formula	symmetry	method	result
Pt4RhRu4	No. 139	r2SCAN	resistivity times mean free path along worst axis 8.51 ×10⁻¹⁶ Ω m²
AlPd12Zr3	No. 123	r2SCAN	resistivity times mean free path along worst axis 103 ×10⁻¹⁶ Ω m²
AuAgMg2As2	No. 6	r2SCAN	resistivity times mean free path along worst axis 230 ×10⁻¹⁶ Ω m²
Ga3La4	No. 148	r2SCAN	resistivity times mean free path along worst axis 30.0 ×10⁻¹⁶ Ω m²
Sc2Ga2Al	P4/mbm	r2SCAN	resistivity times mean free path along worst axis 17.2 ×10⁻¹⁶ Ω m²
Pa3Li4NaSe8	No. 166	r2SCAN	resistivity times mean free path along worst axis 124 ×10⁻¹⁶ Ω m²; spin polarisation of current 100 %
RhCrV2	No. 123	r2SCAN	resistivity times mean free path along worst axis 16.2 ×10⁻¹⁶ Ω m²; spin polarisation of current 42 %
Cu4ULuSi4	No. 123	r2SCAN	resistivity times mean free path along worst axis 55.5 ×10⁻¹⁶ Ω m²
Sc5SbSe5	No. 12	r2SCAN	resistivity times mean free path along worst axis 28.4 ×10⁻¹⁶ Ω m²
Au5Cu5Ca2	No. 47	r2SCAN	resistivity times mean free path along worst axis 16.6 ×10⁻¹⁶ Ω m²
Zn5Ag2La	No. 71	r2SCAN	resistivity times mean free path along worst axis 18.7 ×10⁻¹⁶ Ω m²
CaRu2Sb3	Cmcm	r2SCAN	resistivity times mean free path along worst axis 48.8 ×10⁻¹⁶ Ω m²